DFT results

## MoWSi4 (P2_1/m, #11)
DFT (PBEsol) results
E_form: -0.52 eV atom⁻¹

## Pb3S2Se (I4/mmm, #139)
PET-OMAD-S (machine-learned potential) results
E_form: -0.54 eV atom⁻¹

## V2CP MAX phase
WC results
remark: doubtful: it includes the strain energy of another functional's geometry
E_form: -0.81 eV atom⁻¹

## TiV3CoPd3Si4 (Pm)
SevenNet-l3i5 (machine-learned potential) results
E_form: -0.60 eV atom⁻¹